HfSiO4 [I41/amd], P on Si's site next to Ti on Hf's site, charge -2, spin 1/2, about C1 symmetry, nucleus: O with 1 P at 1.56 Å and 1 Hf at 2.07 Å, 2.75 Å from the atom with the most spin; HSE; net p-electron spin within the atom's projector augmented-wave sphere: 0.008 electrons
hydrogenated amorphous carbon (a-C:H) with 36% H (modelled as C96H54), reaction C=C + HBr → C(Br)-CH of one molecule with one C=C bond, lowest found in a search over such bonds; r2SCAN+rVV10 (remark: this method missed its lab check on reaction energies; the glass is a bond-switching model); ΔEr with respect to the isolated gas molecule and the empty glass host (exothermic if < 0): -1.81 eV
dissociation of adsorbed CHOH into COH* and H* on Al-terminated Ni₂Al₃(101̄1); rev-vdW-DF2 (remark: not checked against measurements); reaction energy at infinite separation of the adsorbed species: 0.08 eV
rhombohedral LaAlO3 [R-3c], Si on La's site; r2SCAN with HSE06 band edges (remark: such peaks were too low in GaN; this method missed its lab check on levels); PL peak position for radiative hole capture by the -1 charge state: 1.92 eV
zinc-blende GaP [F-43m], Ni on Ga's site, in its lowest form at each charge; DD-r2SCAN (remark: not checked against measurements); lowest eigenvalue of the elastic dipole tensor in charge state -2, with the Fermi level at the VBM (positive for lattice expansion): -6.1 eV; intermediate principal component of the defect elastic dipole in charge state -2, Fermi energy at the valence-band maximum, positive for a defect that expands the host: -2.2 eV; largest elastic dipole eigenvalue at charge -2, Fermi energy at the valence-band maximum (positive if the lattice expands): -2.2 eV
an O vacancy in amorphous In-Ga-Zn oxide (In:Ga:Zn = 3:1:1), 168-atom sample no. 7; HSE06 + transition-state theory with r2SCAN prefactors (remark: a learned potential made the glass; not checked against measurements; the highest saddle's energy is only estimated; corrected for the glass's own relaxation); lg(D / cm² s⁻¹) at 100 °C for q = +2: -16.2; lg(D / cm² s⁻¹) at 200 °C for q = +2: -12.9; lg(D / cm² s⁻¹) at 300 °C for q = +2: -10.8; lg(D / cm² s⁻¹) at 400 °C for q = +2: -9.2
MgAl₂O₄ in non-crystalline form, one triplet O2 molecule; PBE0-D3(BJ) on r2SCAN+rVV10 geometries (remark: not checked against measurements; a learned potential made the glass; the search can miss sites where the gas takes an electron or reacts; in some cells the gas is partly an ion, which semilocal DFT favours); incorporation energy at the lowest-energy site (relative to the isolated gas species, negative if bound, median of 5 supercells): 0.97 eV
monoclinic HfO2 [P21/c], S on O's site next to interstitial Cu, charge +2, spin 1/2, on the O site with 3 Hf at a mean 2.08 Å, about C1 symmetry, nucleus: O with 3 Hf at 2.08 to 2.10 Å, 4.67 Å from the atom with the most spin; DD-PBE0 on HSE06 geometries; ¹⁷O isotropic hyperfine coupling constant: -5.32 MHz; ¹⁷O anisotropic HFCC A_aniso (A∥ = A_iso + 2A_aniso): -2.31 MHz; quadrupolar coupling constant χ of oxygen-17: -1.21 MHz; site spin magnetisation (Voronoi-cell integration): 0.014 electrons
amorphous In-Ga-Zn oxide (In:Ga:Zn = 5:1:3), In atom (bonded to 5 O; 3.42 Å from the defect) at two interstitial H from a split H2 (charge 0; as one H on metal and a hydroxyl; the metals nearest to either H are Zn at 1.7 Å, Zn at 2.0 Å, In at 2.5 Å, In at 2.6 Å and In at 2.6 Å); LAK on r2SCAN geometries (remark: such values missed their lab check, which had only other elements; a learned potential made the glass); quadrupole coupling constant C_Q of ¹¹⁵In: -332 MHz
α-Al2O3 [R-3c], Ge on Al's site next to Zn on Al's site, in its lowest form at each charge; HSE (remark: the supercell may bias an open shell's anisotropy; not checked against measurements); change in defect formation energy at -1.5% volumetric strain under hydrostatic deformation, charge state +1, Fermi level at the VBM: 145 meV; change in defect formation energy at +1.5% volumetric strain under hydrostatic deformation, charge state +1, Fermi level at the VBM: -141 meV; ΔE_form (-2% biaxial strain, (001) plane, q = +1, EF at VBM): 366 meV; ΔE_form (+2% biaxial strain, (001) plane, q = +1, EF at VBM): -162 meV; ΔE_form (-1% strain, uniaxial stress ∥ [100], q = +1, EF at VBM, most stable orientation): 45 meV; ΔE_form (+1% strain, uniaxial stress ∥ [100], q = +1, EF at VBM, most stable orientation): -51 meV
amorphous In-Ga-Zn oxide (In:Ga:Zn = 1:1:4), hydroxyl's O at interstitial H (charge -1; with two electrons trapped on metals); LAK ΔSCF on r2SCAN geometries (remark: a learned potential made the glass; without the cell's charged background, about 0.2 eV higher per unit of positive charge; most sites may ionize in a larger cell; some sites aren't minima in HSE06; some sites include a lasting rearrangement of the glass; most sites are probably less stable than at charge +1); average O 1s binding energy shift of the 7 O atoms coordinated by 3 Zn, with respect to the O average in the defect-free film: 1.23 eV
the reaction cyclo[CCCHCHCHCH]* → CCHCHCHCHC* on Si-terminated Mo5Si3(110); harmonic transition-state theory on RPBE//rev-vdW-DF2; log10 of the forward rate coefficient in s⁻¹ at 200 °C: -4.2; log10 of the forward rate coefficient in s⁻¹ at 300 °C: -1.0; log10 of the forward rate coefficient in s⁻¹ at 400 °C: 1.2; lg(k_rev/s⁻¹) at 300 °C: 7.4
wurtzite ZnO co-doped with Na (16.7% of cation sites) and Y (16.7% of cation sites), stress-free, Zn₃₂Na₈Y₈O₄₈ SQS supercell, one configuration; r²SCAN (remark: not checked against measurements); cell parameter a: 3.405 angstrom; cell length c: 5.177 angstrom
alpha-quartz SiO2 [P3221], C on O's site next to interstitial Na, charge 0, spin 1/2, about C1 symmetry, nucleus: Si with 3 O at 1.60 to 1.65 Å and 1 C at 1.85 Å, part of the defect, 1.85 Å from the atom with the most spin; PBEsol on HSE06 geometries; site spin magnetisation (Voronoi-cell integration): 0.015 electrons
intermediate formed during Ge–O scission of Ge(OH)₃-OGe(OH)₃ (GeO₂ model cluster) by HF₂⁻ in water, 2 further explicit waters, etchant at 1 mol/L, associative path; at this point: adduct; ωB97M-V/SMD//B3LYP-D4; Ge-O Wiberg bond order (bond to the leaving group): 0.55; IAO-derived charge of the germanium center: 1.76 e; IAO-derived partial atomic charge on the O being displaced: -0.95 e; Wiberg index of the Ge–F bond just formed: 0.48
Ta(CH₃)₃Cl₂* → Ta(CH₃)₃Cl* + Cl* on the Al-terminated Al₃Ta(110) surface with 5.0 C₂H₅/nm² preadsorbed, 1.4 nm² surface supercell; r2SCAN+rVV10//rev-vdW-DF2 (remark: the same calculation in rev-vdW-DF2 missed its lab check on clean surfaces' barriers; the barrier may be too high, as the path starts above the reactants' lowest state; the layer rearranges into a higher form than its reference, and a lower one may exist); activation energy (Ea) relative to the adsorbed reactant state: 1.08 eV; ETS − E(gas-phase reactant): 0.61 eV
gallium vacancy near the heterointerface of pseudomorphic Al₀.₅Ga₀.₅N grown on GaN(0001), 3.5 Å into the Al₀.₅Ga₀.₅N from interface 2, the N-face (0001̄) of GaN against Al₀.₅Ga₀.₅N, site bonded to 4 N; HSE (remark: one site in one model; the defect moves or rebonds away from this site; this method missed its lab check; includes rebonding); ΔQ = (Σ mi ΔR_i²)^½ between charge states +3 and 0: 11.3 amu^½ Å
amorphous InZnO_x (In/Zn = 5/1), O atom (bonded to 4 In; 3.58 Å from the defect) at an O vacancy (charge +2; the missing O was bonded to 3 In; nearest metals In at 1.9 Å, In at 2.0 Å, In at 2.2 Å, In at 3.7 Å and In at 3.9 Å); r²SCAN (remark: such values missed their lab check; a learned potential made the glass); nuclear quadrupole coupling constant C_Q of ¹⁷O: -2.23 MHz; EFG tensor asymmetry: 0.75
antimonselite (Sb₂Se₃), W interstitial; r2SCAN+rVV10 (remark: the guest may have taken a host atom's site); nearest-neighbour W–Se distance, charge state +2: 2.41 angstrom
HfZrO4 [Pc], Ga on Hf's site next to N on O's site, an ordered alloy, in its lowest form at each charge; r²SCAN (remark: not checked against measurements); relaxation volume at charge -2, Fermi level at the top of the valence band: 2.9 Å³; relaxation volume (charge state -2, electron reservoir at the CBM): -1.3 Å³; strain derivative of the defect formation energy, dE_f/dε, for biaxial tension in the (001) plane, q = -2, EF at the VBM: -6 meV/%; strain derivative of the defect formation energy under uniaxial tension along [100], charge state -2, Fermi level at the VBM: 37 meV/%
polar orthorhombic Hf₀.₅Zr₀.₅O₂ (space group Pca2_1) with 6.25% of the cations replaced by Mg and 12.5% by Nb, zero stress, single Hf₁₃Zr₁₃Nb₄Mg₂O₆₄ SQS, homogeneous polarization switching via Pbcm, O ions crossing the cation planes; r²SCAN (remark: the same calculation in r2SCAN+rVV10 missed its lab check; real films switch at far lower fields); intrinsic Ec from the steepest slope of the path (forward): 15.9 MV/cm; intrinsic coercive field from the maximum slope of the switching path, backward: 17.7 MV/cm
OH-terminated m-ZrO₂(1̄11) (4.5 bridging OH nm⁻²), surface Zr atom (bonded to 7 O, and to F of the adsorbate; 1.6 Å below the adsorbate-free surface's top heavy atom) beside intact adsorbed WF6, 0.75 nm⁻² coverage; r2SCAN ΔSCF on r2SCAN+rVV10 geometries (remark: its lab check passed, but had no case like this; its calibration, in a metal, may not carry over; a bond of the surface opens; less sure for a transition metal in a compound); Zr 3d5/2 BE (vs. E_vac of the adsorbate-free surface, one-point calibration to experiment): 186.57 eV
amorphous InGaO_x (In/Ga = 2/1), O atom (of a hydroxyl; neighbours Ga at 1.90 Å (which has 5 O), In at 2.19 Å (5 O); H at 0.981 Å; 0.98 Å from the defect) at interstitial H (charge -1; as a hydroxyl; nearest metals Ga at 2.3 Å, Ga at 2.4 Å, In at 2.6 Å, In at 2.8 Å and Ga at 3.0 Å); LAK ΔSCF on r2SCAN geometries (remark: a learned potential made the glass; it may ionize in a larger cell; metals trap two of the electrons, and in HSE06 such forms are almost never as stable as charge +1; includes a lasting rearrangement of the glass; without the cell's charged background, about 0.2 eV higher per unit of positive charge); O 1s core-level binding energy shift relative to the O average in the defect-free film: 0.39 eV
amorphous InGaZnO_x (In/Ga/Zn molar ratio 4/1/1), In atom (bonded to 5 O; 3.10 Å from the defect) at interstitial H (charge -1; as a hydroxyl; nearest metals Zn at 2.4 Å, In at 2.7 Å, In at 3.1 Å, Ga at 3.1 Å and Ga at 3.2 Å); HSE06 on r2SCAN geometries (remark: such values missed their lab check, which had only other elements; a learned potential made the glass; it may ionize in a larger cell; metals trap two of the electrons, and in HSE06 such forms are almost never as stable as charge +1; includes a lasting rearrangement of the glass); quadrupole coupling constant C_Q of ¹¹⁵In: -90 MHz
a-InGaZnO₄ slab with a surface OH concentration of 6.9 per nm², reaction O-SiMe2(NMe2)* + H2O → O-SiMe2(OH)* + HNMe2 (co-reactant's ligand exchange; following O-H* + SiMe2(NMe2)2 → O-SiMe2(NMe2)* + HNMe2; the grafted Si is bonded to one O of the surface), 1.16 nm² surface cell; transition-state theory on RPBE//r2SCAN+rVV10 (remark: r2SCAN+rVV10 missed its lab check on barriers; a higher saddle may lie on the way; one patch of a glass that a learned potential made); log10 of the reaction rate per free site (s⁻¹) from the gas phase at 1 Torr and 100 °C: -11.2; log10 of the reaction rate per free site (s⁻¹) from the gas phase at 1 Torr and 200 °C: -8.6; log10 of the reaction rate per free site (s⁻¹) from the gas phase at 1 Torr and 300 °C: -6.8; log10 of the reaction rate per free site (s⁻¹) from the gas phase at 1 Torr and 400 °C: -5.6
the gas-phase oxidative addition Rh(C2H4)(acac) + HF → RhH(C2H4)(acac)F, acac: acetylacetonate; PW6B95-D3(BJ)//ωB97X-D3(BJ) (remark: the same calculation in ωB97M-V missed its lab check on transition metals' reaction enthalpies; a species has a lower, rearranged form); enthalpy of reaction at 298 K: -44.3 kJ/mol
V_O+Cl near the interface of Al₂O₃ and As-terminated In₀.₅Ga₀.₅As(001), a-Al₂O₃, 1.0 Å from interface 1 = upper As-terminated In₀.₅Ga₀.₅As(001) surface in contact with Al₂O₃; HISS (remark: one site in one model; includes a wider rearrangement of the stack; not checked against measurements); final-minus-initial energy of the passivation reaction, exchanging atoms with molecular Cl₂, at EF = Ev + Eg/2 of In₀.₅Ga₀.₅As: -1.05 eV; passivation reaction energy (negative if exothermic) from HCl, releasing 1/2 H₂, Fermi level at mid-gap of In₀.₅Ga₀.₅As: -0.03 eV
MgZnO₂ [Pmc2₁], Ga incorporated on the Mg sublattice, chemically ordered alloy; r2SCAN with HSE06 band edges + a hydrogenic model with r2SCAN's band mass (remark: the host's gap may be too narrow; this method missed its lab check); (+/0) donor level above the valence band: 3.78 eV; (+/0) donor level below the conduction band: 0.08 eV
zinc-blende ZnS, Au incorporated on the Zn sublattice; HSE; nearest-neighbour Au–S distance, charge state +1: 2.37 angstrom; off-centre displacement of the Au atom at charge +1: 0.24 angstrom; nearest-neighbour Au–S distance, charge state 0: 2.43 angstrom; off-centre displacement of the Au atom at charge 0: 0.08 angstrom; nearest-neighbour Au–S distance, charge state -1: 2.37 angstrom; off-centre displacement of the Au atom at charge -1: 0.40 angstrom
initially clean Si(111)-(2×2) adatom–rest-atom surface after adsorption of 5.2 F atoms per nm², reaction HF(g) → F(surface) + 1/2 H2(g), surface unit cell of 1.53 nm²; HSE06//r2SCAN+rVV10 (remark: r2SCAN+rVV10 missed its lab check on metals; a rebuilt layer, which a real surface needn't reach); mean ΔE_rxn from zero up to this coverage: -1.82 eV
gas-phase dissociative ionization e⁻ + GeH2(NMe2)2 → GeH2(NMe2) + NMe2⁺ (rearranged) + 2 e⁻; r2SCAN-D4//ωB97X-D3(BJ) (remark: not checked against measurements); 0 K thermochemical threshold energy: 8.63 eV
C [Fd-3m], B on C's site next to O on C's site, charge -2, spin 1/2, about C1 symmetry, nucleus: C with 4 C at 1.53 to 1.55 Å, 2.33 Å from the atom with the most spin, the lower in isotropic coupling's size of 2 such; HSE; isotropic ¹³C hyperfine coupling constant: 41.5 MHz; b(¹³C) (where A∥ = a + 2b): 3.40 MHz; site spin magnetisation (Voronoi-cell integration): 0.032 electrons; local s-channel spin population (PAW-sphere projection): 0.006 electrons; net p-electron spin within the atom's projector augmented-wave sphere: 0.016 electrons